Relaxed structures from a DFT study of interstitial B at the Si core of the basal 30° Shockley partial in SiC (P63mc)

They can include metastable forms and reference structures, such as a clean host or a free molecule. Learned potentials proposed many of the starting structures, and made any amorphous part.

The defect in the dipole's cell (BC448Si448, charge -1), relaxed in r2SCAN:
897
Lattice="19.1785 -20.1684 -0.681 18.2296 20.1684 0.7312 0 0 12.3107" pbc="T T T"
Si 11.867 0.265 0.043
C 19.033 -2.831 0.15
C 24.274 -2.781 0.135
Si 20.794 -2.192 0.12
C 15.389 -0.33 0.08
C 17.274 -17.957 0.199
Si 20.836 -17.332 0.201
C 20.892 -5.349 0.237
Si 19.101 -4.726 0.223
Si 15.486 -2.219 0.187
C 15.554 -15.435 0.287
C 20.889 -15.442 0.253
Si 19.114 -14.809 0.263
C 19.142 -12.913 0.292
C 24.502 -12.928 0.318
Si 15.585 -12.29 0.324
Si 20.926 -12.289 0.293
C 15.593 -10.404 0.323
C 20.933 -10.398 0.304
Si 17.37 -9.772 0.301
Si 22.715 -9.761 0.326
C 17.362 -7.879 0.282
C 22.705 -7.86 0.319
Si 15.583 -7.261 0.295
Si 20.919 -7.241 0.282
C 15.56 -5.376 0.267
Si 13.781 -4.757 0.308
Si 24.479 -4.682 0.273
C 13.738 -2.863 0.272
Si 10.25 -2.319 0.335
C 13.807 -12.904 0.361
C 10.259 -10.391 0.422
C 26.289 -10.409 0.393
Si 12.038 -9.776 0.372
C 12.035 -7.893 0.353
Si 10.255 -7.287 0.414
Si 26.284 -7.22 0.417
C 10.251 -5.414 0.419
C 26.277 -5.319 0.407
Si 28.074 -9.773 0.462
C 28.072 -7.868 0.497
Si 8.481 -4.785 0.495
C 8.488 -2.907 0.536
C 31.704 -5.369 0.62
Si 29.928 -4.71 0.578
C 27.388 -2.115 0.634
Si 8.668 0.248 0.593
C 3.227 -2.844 0.672
C 30.054 -2.828 0.694
Si 5.002 -2.221 0.654
Si 31.807 -2.203 0.732
C 5.077 -0.327 0.752
Si 3.328 0.313 0.783
Si 35.428 0.319 0.849
C 31.899 -0.3 0.858
Si 30.151 0.346 0.922
C 3.428 2.203 0.878
Si 7.051 2.787 0.941
C 8.848 2.114 0.99
C 30.209 2.246 1.031
Si 33.74 2.843 0.966
C 7.091 4.684 1
Si 5.304 5.338 0.968
Si 7.113 7.859 1.046
Si 28.473 2.952 1.125
Si 10.698 5.295 1.125
Si 32.017 5.372 1.067
C 10.692 7.207 1.129
C 28.488 4.818 1.154
Si 26.711 5.418 1.225
C 26.709 7.298 1.222
Si 12.475 7.848 1.21
Si 28.489 7.902 1.165
C 12.473 9.743 1.224
Si 24.929 10.4 1.223
C 24.932 12.281 1.221
C 24.982 2.289 1.301
C 12.496 4.681 1.259
C 23.176 4.766 1.308
Si 16.075 5.35 1.325
Si 21.4 5.38 1.332
C 16.053 7.245 1.284
C 21.382 7.271 1.303
Si 17.828 7.877 1.303
Si 23.155 7.899 1.277
C 17.822 9.765 1.294
C 23.152 9.779 1.262
Si 14.256 10.385 1.268
Si 19.6 10.401 1.292
C 14.269 12.281 1.292
C 19.611 12.293 1.302
Si 12.489 12.913 1.264
Si 17.835 12.915 1.314
Si 23.163 12.909 1.269
C 17.865 14.803 1.349
C 23.179 14.792 1.302
Si 21.416 15.431 1.342
Si 25.047 0.401 1.397
C 14.337 2.189 1.417
C 19.699 2.221 1.413
Si 12.522 2.785 1.352
Si 17.913 2.839 1.417
Si 23.214 2.881 1.353
C 17.862 4.728 1.352
Si 16.094 15.437 1.353
C 16.152 17.332 1.418
Si 17.934 17.963 1.429
C 23.32 -0.277 1.499
Si 19.796 0.325 1.519
C 18.012 19.859 1.505
C 18.049 -0.319 1.564
Si 14.447 0.298 1.594
C 19.935 -17.959 1.727
Si 18.168 -17.33 1.745
C 16.385 -2.846 1.727
C 21.7 -2.815 1.689
Si 18.14 -2.208 1.679
Si 23.462 -2.163 1.68
C 12.659 -0.352 1.69
C 18.217 -15.439 1.797
Si 16.447 -14.807 1.825
Si 21.793 -14.815 1.801
C 21.819 -12.917 1.831
Si 18.252 -12.29 1.835
C 18.261 -10.401 1.839
Si 20.04 -9.767 1.838
C 14.695 -7.882 1.844
C 20.03 -7.871 1.823
Si 18.248 -7.252 1.813
C 18.222 -5.364 1.775
C 23.579 -5.328 1.814
Si 16.439 -4.739 1.788
Si 21.779 -4.712 1.771
Si 12.825 -2.235 1.804
C 16.472 -12.913 1.854
Si 12.924 -12.278 1.91
Si 23.607 -12.294 1.854
C 12.929 -10.399 1.903
C 23.609 -10.4 1.872
Si 14.703 -9.773 1.864
Si 25.394 -9.766 1.924
C 25.385 -7.862 1.939
Si 12.914 -7.267 1.88
Si 23.6 -7.228 1.862
C 12.894 -5.38 1.863
Si 11.114 -4.759 1.941
C 11.066 -2.833 1.949
Si 9.367 -9.776 1.97
C 9.365 -7.899 1.959
Si 7.592 -7.276 2.019
C 7.601 -5.401 2.044
Si 27.25 -4.732 1.957
C 27.44 -2.87 1.96
Si 28.992 -7.251 2.053
C 29.026 -5.373 2.084
Si 5.842 -4.75 2.107
Si 7.667 -2.259 2.118
Si 32.604 -4.728 2.183
C 5.88 -2.856 2.166
Si 2.355 -2.208 2.224
Si 29.179 -2.199 2.24
C 7.828 -0.367 2.196
C 32.682 -2.831 2.272
Si 34.459 -2.205 2.292
C 2.426 -0.313 2.3
Si 0.672 0.319 2.325
Si 6.027 0.287 2.28
Si 27.633 0.506 2.308
C 34.536 -0.307 2.381
Si 32.773 0.325 2.417
C 6.127 2.174 2.448
Si 4.345 2.82 2.434
C 29.286 -0.309 2.471
C 32.851 2.219 2.503
C 4.395 4.713 2.491
Si 9.78 2.727 2.621
Si 31.094 2.86 2.567
C 9.791 4.643 2.628
C 31.128 4.751 2.613
Si 8.001 5.308 2.563
C 8.009 7.218 2.59
C 27.617 2.342 2.69
Si 29.369 5.411 2.684
C 29.377 7.293 2.696
Si 9.795 7.846 2.659
C 9.793 9.747 2.69
Si 25.857 2.919 2.805
C 25.83 4.795 2.785
Si 13.394 5.327 2.8
Si 24.057 5.399 2.831
C 13.377 7.227 2.765
C 18.721 7.257 2.848
C 24.044 7.285 2.813
Si 15.156 7.864 2.813
Si 20.494 7.887 2.842
Si 25.82 7.903 2.768
C 15.15 9.754 2.813
C 20.489 9.772 2.829
C 25.817 9.778 2.753
Si 11.58 10.38 2.756
Si 16.93 10.393 2.832
Si 22.265 10.404 2.806
C 11.592 12.276 2.788
C 16.943 12.288 2.849
C 22.273 12.292 2.811
Si 15.164 12.911 2.841
Si 20.501 12.915 2.842
C 26.046 -0.283 2.924
C 11.605 2.134 2.894
C 22.347 2.238 2.911
Si 15.235 2.824 2.944
Si 20.57 2.852 2.938
C 15.189 4.713 2.865
C 20.524 4.741 2.883
Si 18.743 5.363 2.884
C 15.199 14.801 2.879
C 20.525 14.802 2.876
Si 18.758 15.436 2.897
Si 22.435 0.343 3.023
C 17.032 2.207 2.966
C 18.807 17.33 2.958
C 15.397 -0.334 3.124
C 20.687 -0.306 3.077
Si 17.142 0.312 3.078
C 19.037 -2.832 3.233
C 24.465 -2.795 3.223
Si 20.8 -2.195 3.205
C 17.275 -17.956 3.277
Si 20.838 -17.333 3.277
C 20.89 -15.442 3.33
Si 19.114 -14.809 3.34
C 15.561 -5.376 3.341
C 20.892 -5.352 3.316
Si 19.102 -4.727 3.303
Si 24.492 -4.697 3.347
C 13.738 -2.868 3.329
Si 15.485 -2.222 3.252
Si 26.286 -2.155 3.253
Si 11.788 0.254 3.291
C 15.555 -15.434 3.364
C 13.808 -12.904 3.438
C 19.142 -12.913 3.369
C 24.5 -12.925 3.395
Si 15.586 -12.289 3.399
Si 20.926 -12.289 3.371
C 15.593 -10.404 3.398
C 20.933 -10.398 3.381
Si 12.038 -9.776 3.448
Si 17.37 -9.772 3.378
Si 22.715 -9.762 3.404
C 12.035 -7.893 3.43
C 17.362 -7.879 3.357
C 22.705 -7.861 3.397
Si 15.583 -7.262 3.372
Si 20.919 -7.243 3.361
Si 13.782 -4.759 3.38
C 10.259 -10.39 3.5
C 26.291 -10.41 3.472
Si 28.076 -9.775 3.541
Si 10.255 -7.288 3.482
Si 26.29 -7.228 3.49
C 10.249 -5.417 3.489
C 26.292 -5.33 3.467
C 28.076 -7.87 3.573
Si 8.478 -4.791 3.583
C 8.475 -2.918 3.646
Si 10.228 -2.317 3.596
C 31.701 -5.364 3.7
Si 29.927 -4.713 3.663
C 3.228 -2.844 3.744
Si 5.004 -2.221 3.723
C 30.027 -2.822 3.787
Si 31.799 -2.196 3.825
C 5.086 -0.326 3.796
Si 3.333 0.312 3.84
Si 8.593 0.263 3.842
Si 35.43 0.32 3.929
C 31.876 -0.295 3.952
Si 30.109 0.346 4.014
C 3.43 2.202 3.953
Si 7.037 2.803 4.026
Si 33.741 2.844 4.045
Si 5.3 5.343 4.047
C 8.812 2.138 4.087
C 30.209 2.238 4.11
C 7.082 4.694 4.079
Si 32.019 5.373 4.145
Si 7.113 7.858 4.124
C 10.216 -0.508 4.158
Si 28.473 2.914 4.212
C 28.486 4.797 4.233
Si 10.699 5.296 4.2
C 10.692 7.208 4.207
Si 28.489 7.905 4.243
C 12.502 4.686 4.33
Si 26.715 5.415 4.304
C 26.712 7.297 4.3
Si 12.476 7.849 4.29
C 12.472 9.745 4.305
C 23.152 9.778 4.339
Si 14.255 10.386 4.347
Si 24.929 10.401 4.299
C 24.933 12.283 4.297
Si 12.487 12.914 4.341
Si 23.163 12.91 4.345
C 24.999 2.252 4.361
Si 12.535 2.795 4.423
Si 23.225 2.864 4.424
C 17.861 4.726 4.43
C 23.183 4.755 4.384
Si 16.074 5.348 4.403
Si 21.405 5.374 4.408
C 16.052 7.244 4.363
C 21.385 7.267 4.381
Si 17.828 7.876 4.381
Si 23.156 7.898 4.354
C 17.822 9.764 4.372
Si 19.6 10.4 4.37
C 14.267 12.283 4.371
C 19.611 12.292 4.38
Si 17.835 12.914 4.393
C 17.866 14.803 4.429
C 23.18 14.793 4.375
Si 16.095 15.436 4.434
Si 21.416 15.432 4.417
Si 25.12 0.35 4.453
C 14.353 2.191 4.489
C 19.694 2.219 4.491
Si 17.909 2.837 4.495
C 16.157 17.331 4.503
Si 17.937 17.963 4.511
C 18.03 -0.318 4.643
C 23.36 -0.291 4.555
Si 19.786 0.323 4.596
C 18.013 19.859 4.586
Si 23.518 -2.177 4.734
C 12.843 -0.368 4.746
Si 14.531 0.297 4.655
C 19.938 -17.96 4.804
Si 18.17 -17.33 4.823
Si 21.787 -4.716 4.844
C 16.374 -2.843 4.805
C 21.735 -2.818 4.752
Si 18.132 -2.207 4.755
C 18.218 -15.439 4.874
Si 16.447 -14.806 4.903
Si 21.79 -14.811 4.879
C 16.472 -12.912 4.932
C 21.818 -12.914 4.909
Si 18.252 -12.29 4.913
Si 23.607 -12.294 4.932
C 18.26 -10.402 4.916
Si 14.708 -9.778 4.942
Si 20.039 -9.768 4.916
C 14.706 -7.894 4.921
C 20.028 -7.872 4.9
Si 18.245 -7.253 4.891
Si 23.602 -7.23 4.94
C 12.927 -5.42 4.94
C 18.218 -5.364 4.852
C 23.587 -5.335 4.889
Si 16.433 -4.738 4.866
C 27.216 -2.743 4.914
Si 12.87 -2.262 4.877
Si 12.925 -12.276 4.986
C 12.93 -10.397 4.98
C 23.61 -10.398 4.951
Si 9.368 -9.771 5.048
Si 25.396 -9.764 5.002
C 9.368 -7.891 5.037
C 25.389 -7.857 5.015
Si 12.931 -7.287 4.957
Si 11.154 -4.838 5.015
Si 27.201 -4.667 5.007
C 11.165 -3.009 5.018
Si 7.591 -7.278 5.099
Si 28.973 -7.229 5.131
C 7.593 -5.405 5.125
C 28.987 -5.329 5.16
Si 5.833 -4.756 5.185
C 5.847 -2.869 5.246
Si 7.604 -2.251 5.2
Si 32.599 -4.725 5.265
Si 2.363 -2.208 5.302
Si 29.051 -2.158 5.268
C 7.616 -0.358 5.297
C 32.673 -2.832 5.351
Si 34.455 -2.203 5.372
C 2.445 -0.313 5.377
Si 0.681 0.318 5.403
Si 5.931 0.303 5.372
C 29.174 -0.266 5.53
C 34.538 -0.306 5.457
Si 32.779 0.328 5.489
C 6.102 2.188 5.529
Si 4.335 2.832 5.514
C 32.852 2.22 5.581
Si 31.096 2.859 5.642
C 4.389 4.72 5.57
Si 8.003 5.309 5.64
Si 9.799 2.74 5.688
C 9.797 4.651 5.705
C 31.129 4.751 5.688
C 8.01 7.218 5.668
Si 9.795 7.847 5.738
C 27.592 2.37 5.766
Si 29.373 5.416 5.753
C 13.375 7.226 5.844
C 29.379 7.296 5.769
Si 25.82 7.907 5.843
C 9.792 9.749 5.769
C 25.818 9.782 5.83
Si 11.575 10.389 5.834
C 10.243 -0.516 5.898
Si 25.837 2.926 5.872
C 15.187 4.712 5.945
C 25.822 4.8 5.859
Si 13.392 5.325 5.881
Si 24.053 5.403 5.907
C 18.722 7.256 5.925
C 24.043 7.288 5.889
Si 15.155 7.864 5.891
Si 20.495 7.886 5.918
C 15.148 9.756 5.891
C 20.489 9.772 5.906
Si 16.929 10.394 5.91
Si 22.265 10.405 5.883
C 11.579 12.294 5.865
C 16.941 12.289 5.927
C 22.274 12.293 5.888
Si 15.162 12.913 5.92
Si 20.502 12.916 5.919
C 25.948 -0.285 6.013
C 11.636 2.153 5.954
C 17.027 2.208 6.046
C 22.352 2.233 5.981
Si 15.23 2.823 6.024
Si 20.573 2.85 6.011
C 20.525 4.739 5.959
Si 18.744 5.362 5.96
C 15.195 14.803 5.958
C 20.527 14.803 5.953
Si 18.76 15.437 5.976
C 18.813 17.331 6.037
C 20.694 -0.308 6.141
Si 22.448 0.336 6.081
Si 27.594 0.549 6.134
C 15.385 -0.33 6.234
Si 11.866 0.264 6.199
Si 17.134 0.313 6.173
C 19.042 -2.832 6.3
C 24.431 -2.798 6.322
Si 15.482 -2.219 6.341
Si 20.81 -2.197 6.268
C 17.274 -17.956 6.354
Si 20.837 -17.332 6.357
C 15.554 -15.434 6.442
C 20.889 -15.442 6.408
Si 19.114 -14.809 6.418
C 19.142 -12.913 6.447
Si 20.926 -12.289 6.449
C 17.361 -7.88 6.436
Si 20.919 -7.243 6.436
C 15.559 -5.377 6.422
C 20.894 -5.353 6.389
Si 19.103 -4.728 6.376
Si 24.478 -4.696 6.433
C 13.735 -2.863 6.426
Si 26.216 -2.138 6.359
C 13.807 -12.902 6.515
C 24.503 -12.928 6.473
Si 15.585 -12.289 6.479
C 15.593 -10.404 6.478
C 20.932 -10.398 6.459
C 26.291 -10.409 6.548
Si 12.039 -9.775 6.527
Si 17.37 -9.773 6.456
Si 22.715 -9.762 6.482
C 12.035 -7.893 6.508
C 22.705 -7.862 6.474
Si 15.582 -7.262 6.45
C 26.285 -5.3 6.536
Si 13.78 -4.757 6.463
Si 10.249 -2.319 6.491
C 10.26 -10.39 6.577
Si 28.074 -9.768 6.618
Si 10.255 -7.286 6.569
Si 26.288 -7.212 6.564
C 10.251 -5.414 6.574
C 28.071 -7.858 6.651
Si 8.481 -4.785 6.65
Si 29.899 -4.694 6.738
C 8.488 -2.907 6.691
Si 8.668 0.248 6.748
C 31.682 -5.351 6.777
C 3.228 -2.844 6.828
C 29.943 -2.799 6.822
Si 5.003 -2.221 6.81
Si 31.762 -2.196 6.885
C 5.077 -0.327 6.908
Si 3.329 0.313 6.939
C 31.885 -0.297 7.012
Si 35.428 0.321 7.006
C 3.428 2.203 7.034
Si 30.141 0.337 7.085
C 8.848 2.114 7.146
Si 7.051 2.787 7.097
Si 33.741 2.844 7.123
Si 5.304 5.338 7.124
C 30.202 2.242 7.182
C 7.091 4.684 7.155
Si 32.018 5.374 7.222
Si 7.114 7.859 7.202
Si 28.478 2.97 7.288
C 28.491 4.83 7.307
Si 10.698 5.296 7.281
C 10.692 7.209 7.286
Si 28.49 7.904 7.32
C 24.987 2.268 7.436
C 12.496 4.682 7.415
Si 26.713 5.428 7.376
C 16.053 7.245 7.44
C 26.71 7.305 7.374
Si 12.474 7.852 7.367
Si 23.154 7.901 7.431
C 12.469 9.751 7.381
C 17.822 9.766 7.45
C 23.152 9.78 7.416
Si 14.252 10.39 7.424
Si 19.6 10.401 7.447
Si 24.929 10.401 7.378
C 14.26 12.289 7.449
C 24.933 12.282 7.376
Si 12.477 12.925 7.421
Si 23.163 12.909 7.424
Si 25.056 0.367 7.544
Si 12.522 2.785 7.507
Si 23.214 2.874 7.5
C 17.861 4.728 7.506
C 23.177 4.762 7.461
Si 16.074 5.35 7.48
Si 21.401 5.378 7.486
C 21.383 7.27 7.459
Si 17.828 7.878 7.458
C 19.61 12.293 7.457
Si 17.834 12.916 7.47
C 17.864 14.804 7.505
C 23.18 14.792 7.458
Si 16.092 15.438 7.512
Si 21.417 15.432 7.497
C 23.321 -0.288 7.644
C 14.337 2.189 7.572
C 19.694 2.22 7.564
Si 17.91 2.84 7.57
C 16.155 17.333 7.579
Si 17.935 17.964 7.587
C 18.043 -0.32 7.712
Si 14.446 0.298 7.749
Si 19.788 0.324 7.664
C 18.012 19.86 7.661
C 21.71 -2.819 7.829
Si 18.135 -2.209 7.825
Si 23.483 -2.176 7.815
C 12.658 -0.352 7.846
C 19.935 -17.958 7.882
Si 18.168 -17.329 7.901
C 18.221 -5.365 7.927
Si 16.438 -4.74 7.941
Si 21.78 -4.716 7.921
C 16.382 -2.847 7.877
C 18.217 -15.439 7.952
Si 16.447 -14.806 7.981
Si 21.793 -14.815 7.956
C 16.472 -12.913 8.009
C 21.819 -12.917 7.986
Si 18.252 -12.29 7.99
Si 23.607 -12.294 8.009
C 18.26 -10.402 7.994
C 23.609 -10.399 8.028
Si 14.703 -9.773 8.02
Si 20.039 -9.767 7.993
C 14.695 -7.881 7.999
C 20.029 -7.872 7.977
Si 12.914 -7.267 8.035
Si 18.247 -7.253 7.968
Si 23.599 -7.23 8.018
C 12.894 -5.38 8.019
C 23.578 -5.334 7.97
C 27.191 -2.711 8.012
Si 12.825 -2.235 7.959
Si 12.925 -12.277 8.065
C 12.929 -10.398 8.058
Si 9.367 -9.775 8.125
Si 25.394 -9.763 8.075
C 9.365 -7.898 8.114
C 25.385 -7.86 8.083
Si 11.114 -4.759 8.097
Si 27.187 -4.648 8.097
C 11.065 -2.833 8.104
Si 7.593 -7.276 8.175
Si 28.968 -7.216 8.213
C 7.601 -5.4 8.2
C 28.978 -5.313 8.242
Si 5.843 -4.75 8.262
Si 32.588 -4.72 8.343
C 5.88 -2.856 8.322
Si 7.667 -2.259 8.273
C 32.652 -2.825 8.415
Si 2.356 -2.208 8.379
Si 29.055 -2.161 8.39
Si 34.443 -2.202 8.442
C 7.828 -0.367 8.352
Si 6.027 0.288 8.436
C 2.426 -0.313 8.455
C 34.532 -0.305 8.533
Si 0.673 0.319 8.48
Si 27.621 0.556 8.496
C 29.265 -0.283 8.633
Si 32.769 0.326 8.574
C 6.127 2.174 8.604
Si 4.345 2.82 8.59
C 4.395 4.713 8.647
C 32.848 2.22 8.656
Si 31.092 2.863 8.722
Si 8.001 5.309 8.719
C 8.01 7.219 8.746
C 27.608 2.38 8.847
Si 9.78 2.727 8.776
C 9.791 4.644 8.784
C 31.127 4.754 8.765
Si 29.369 5.416 8.842
Si 9.795 7.849 8.815
C 9.791 9.752 8.845
Si 25.843 2.949 8.939
C 25.827 4.816 8.928
C 13.377 7.228 8.919
C 29.377 7.296 8.852
Si 25.82 7.906 8.923
C 25.818 9.78 8.908
Si 11.572 10.394 8.912
C 11.574 12.3 8.944
C 11.605 2.134 9.05
C 15.189 4.713 9.02
C 20.519 4.744 9.037
Si 13.394 5.329 8.955
Si 18.74 5.365 9.037
Si 24.051 5.409 8.983
C 18.719 7.258 9.002
C 24.042 7.292 8.966
Si 15.155 7.866 8.968
Si 20.492 7.89 8.995
C 15.148 9.758 8.967
C 20.488 9.774 8.983
Si 16.929 10.395 8.987
Si 22.265 10.405 8.961
C 16.939 12.291 9.004
C 22.273 12.292 8.966
Si 15.158 12.916 8.997
Si 20.501 12.916 8.996
C 15.189 14.807 9.034
C 20.525 14.802 9.031
C 26.002 -0.201 9.094
C 17.032 2.207 9.12
C 22.336 2.244 9.056
Si 15.235 2.824 9.099
Si 20.563 2.856 9.087
Si 18.758 15.436 9.053
C 18.809 17.33 9.113
C 20.666 -0.307 9.217
Si 17.141 0.312 9.231
Si 22.406 0.348 9.156
Si 20.778 -2.196 9.337
C 15.396 -0.334 9.279
C 17.274 -17.956 9.431
Si 20.838 -17.333 9.432
C 19.023 -2.834 9.376
C 24.401 -2.777 9.387
Si 15.485 -2.223 9.406
Si 11.789 0.254 9.447
C 15.554 -15.434 9.519
C 20.889 -15.442 9.486
Si 19.114 -14.809 9.495
C 19.142 -12.913 9.525
Si 20.926 -12.289 9.526
C 20.932 -10.398 9.536
Si 17.37 -9.772 9.533
C 17.362 -7.879 9.513
Si 15.583 -7.262 9.528
Si 20.918 -7.244 9.514
C 15.561 -5.376 9.496
C 20.89 -5.354 9.468
Si 13.782 -4.759 9.535
Si 19.098 -4.729 9.454
Si 24.479 -4.685 9.508
C 13.738 -2.868 9.483
Si 26.19 -2.061 9.46
C 13.807 -12.903 9.594
C 24.5 -12.925 9.551
Si 15.586 -12.289 9.555
C 15.593 -10.404 9.553
C 26.289 -10.406 9.625
Si 12.038 -9.776 9.604
Si 22.715 -9.762 9.56
C 12.035 -7.893 9.586
C 22.705 -7.862 9.553
Si 10.255 -7.288 9.638
Si 26.283 -7.22 9.633
C 10.249 -5.417 9.645
C 26.27 -5.33 9.601
C 10.259 -10.389 9.656
Si 28.074 -9.768 9.695
C 28.07 -7.861 9.728
Si 8.479 -4.791 9.739
Si 29.899 -4.678 9.83
C 8.475 -2.918 9.802
Si 10.228 -2.317 9.752
C 31.683 -5.354 9.856
C 3.228 -2.844 9.9
C 29.962 -2.797 9.929
Si 5.004 -2.221 9.879
Si 31.75 -2.194 9.967
C 5.087 -0.326 9.951
Si 3.333 0.312 9.995
Si 8.594 0.262 9.997
C 31.875 -0.292 10.102
Si 35.429 0.32 10.082
C 3.43 2.202 10.108
Si 30.115 0.358 10.173
C 8.812 2.138 10.242
Si 7.037 2.803 10.182
Si 33.74 2.844 10.199
C 7.083 4.694 10.234
Si 5.3 5.343 10.202
C 10.217 -0.508 10.314
C 30.208 2.252 10.259
Si 32.018 5.373 10.3
Si 7.113 7.861 10.279
Si 28.467 2.918 10.381
C 28.484 4.802 10.391
Si 10.7 5.296 10.355
C 10.692 7.209 10.361
Si 12.475 7.851 10.443
Si 28.488 7.905 10.399
Si 25.02 0.491 10.539
C 24.961 2.348 10.484
C 12.502 4.686 10.485
C 23.166 4.782 10.537
Si 26.712 5.419 10.459
C 16.052 7.244 10.517
C 21.379 7.276 10.536
C 26.71 7.3 10.455
Si 17.827 7.878 10.536
Si 23.153 7.902 10.509
C 12.47 9.749 10.457
C 17.821 9.766 10.527
C 23.151 9.781 10.494
Si 14.253 10.389 10.501
Si 19.599 10.401 10.525
Si 24.929 10.401 10.455
C 14.261 12.288 10.526
C 19.61 12.293 10.535
C 24.933 12.283 10.453
Si 12.478 12.925 10.499
Si 17.834 12.916 10.547
Si 23.163 12.91 10.5
C 23.18 14.793 10.531
C 14.354 2.191 10.644
C 19.695 2.221 10.646
Si 12.535 2.795 10.579
Si 23.197 2.904 10.569
C 17.86 4.727 10.585
Si 16.073 5.349 10.558
Si 21.394 5.388 10.563
C 17.864 14.804 10.582
Si 16.092 15.438 10.586
Si 21.416 15.432 10.572
C 16.151 17.332 10.649
C 23.303 -0.265 10.685
Si 19.782 0.324 10.749
Si 17.909 2.838 10.65
Si 17.933 17.963 10.662
C 18.012 19.859 10.739
Si 23.408 -2.161 10.846
C 18.028 -0.318 10.797
Si 14.533 0.297 10.811
C 21.668 -2.818 10.893
Si 18.13 -2.208 10.908
C 12.844 -0.367 10.902
C 19.937 -17.96 10.959
Si 18.169 -17.331 10.978
C 18.218 -15.439 11.03
Si 21.79 -14.811 11.035
Si 18.246 -7.252 11.046
C 18.218 -5.363 11.008
C 23.579 -5.329 11.047
Si 16.433 -4.738 11.021
Si 21.775 -4.714 10.998
C 16.373 -2.843 10.959
Si 12.871 -2.262 11.033
Si 16.446 -14.807 11.059
C 16.472 -12.912 11.087
C 21.818 -12.914 11.064
Si 12.924 -12.277 11.142
Si 18.252 -12.29 11.068
Si 23.607 -12.293 11.088
C 12.93 -10.397 11.136
C 18.26 -10.401 11.072
C 23.61 -10.398 11.106
Si 14.708 -9.778 11.097
Si 20.039 -9.767 11.072
C 14.706 -7.894 11.077
C 20.029 -7.87 11.056
Si 12.931 -7.287 11.113
Si 23.6 -7.226 11.095
C 12.928 -5.419 11.096
B 27.205 -2.749 11.14
Si 9.368 -9.771 11.204
Si 25.395 -9.76 11.156
C 9.368 -7.891 11.193
C 25.388 -7.852 11.167
Si 11.155 -4.838 11.171
Si 27.182 -4.704 11.174
C 11.166 -3.009 11.173
Si 7.591 -7.278 11.254
Si 28.977 -7.231 11.29
C 7.593 -5.405 11.28
C 28.992 -5.348 11.323
Si 5.833 -4.756 11.34
Si 32.599 -4.726 11.414
C 5.847 -2.869 11.402
Si 7.604 -2.251 11.355
C 32.67 -2.831 11.486
Si 2.362 -2.208 11.456
Si 34.451 -2.204 11.515
C 7.616 -0.358 11.452
C 2.444 -0.313 11.531
Si 5.931 0.303 11.527
Si 29.017 -2.091 11.582
C 34.539 -0.307 11.609
Si 0.68 0.317 11.557
Si 32.78 0.326 11.641
C 29.207 -0.216 11.683
C 6.102 2.188 11.684
C 32.852 2.221 11.734
Si 4.335 2.832 11.67
C 4.389 4.72 11.725
Si 9.799 2.74 11.843
Si 31.095 2.861 11.795
C 31.128 4.753 11.844
Si 8.003 5.31 11.795
C 8.009 7.219 11.823
C 27.584 2.347 11.921
C 9.797 4.651 11.86
Si 29.369 5.415 11.911
C 29.378 7.295 11.927
Si 9.795 7.847 11.892
C 9.791 9.749 11.922
Si 25.836 2.928 12.025
C 25.82 4.804 12.015
Si 13.392 5.324 12.036
C 13.376 7.225 11.997
C 24.042 7.291 12.045
Si 15.155 7.864 12.045
Si 25.819 7.906 12.001
C 15.149 9.755 12.044
C 25.818 9.781 11.986
Si 11.576 10.387 11.989
Si 22.265 10.405 12.04
C 11.582 12.287 12.022
C 22.274 12.294 12.043
C 10.244 -0.516 12.053
C 25.801 -0.057 12.061
C 11.637 2.153 12.109
C 22.351 2.248 12.139
C 15.187 4.712 12.101
C 20.522 4.744 12.115
Si 18.742 5.364 12.116
Si 24.05 5.407 12.063
C 18.72 7.258 12.08
Si 20.492 7.89 12.075
C 20.488 9.775 12.062
Si 16.93 10.394 12.065
C 16.942 12.289 12.081
Si 15.162 12.913 12.074
Si 20.501 12.916 12.074
C 15.196 14.803 12.11
C 20.527 14.803 12.108
Si 18.759 15.437 12.13
Si 25.823 -1.857 12.205
Si 22.435 0.352 12.236
C 17.03 2.208 12.203
Si 15.232 2.823 12.18
Si 20.571 2.855 12.169
C 18.81 17.331 12.189
C 20.688 -0.303 12.301
Si 17.138 0.313 12.332
Si 27.568 0.483 12.292
